intermetallic Ta2Al3 (Fdd2) by HSE06 (remark: doubtful: it includes the strain energy of another functional's geometry) => E_f -0.27 eV per atom [experiment: Ta2Al3 (phase not stated): formation enthalpy -94.6 kJ/mol (298 K, Knudsen effusion mass spectrometry)]
Ta3NbC4 (tantalum niobium carbide) (R-3m) by PBEsol => density of states within about 0.4 eV of the Fermi energy 0.322 states/eV per atom
HfPt4S4Se6 (C2/m), 2D sheet, 1L nanosheet by r2SCAN+D3(BJ) => calculated E_g (direct) 1.436 eV
Hg2Zn2Se3Te (R3m), Sb incorporated on the Te sublattice, 1-in-4 replacement by r2SCAN => lattice constant a 4.211 angstrom, unit-cell parameter c 42.50 angstrom, average of the 4 shortest interatomic distances from the doping site 2.703 angstrom, volume change per atom -0.627 %
RbTlS (rubidium thallium sulfide) (P3m1) by r2SCAN+rVV10 => calculated width of the largest electronic gap close to E_F 1.829 eV, calculated gap between the highest occupied and lowest unoccupied levels 1.829 eV
Ti3TaGe2Si6 (C222), neutral Ta antisite on the Ti site (next to 4 Ge and 6 Si), 48-atom cell, μ_i = μ_i(pure element) by r2SCAN+D3(BJ)-ATM+SOC => formation energy 0.38 eV
Zr3CuAl3Si2 (zirconium copper aluminum silicide) (P-62m) by r2SCAN => E_f -0.68 eV per atom
Re2SSeTe2 (P-1), 2D sheet, 3 layers thick by optB88-vdW => CBM effective mass 1.59 m0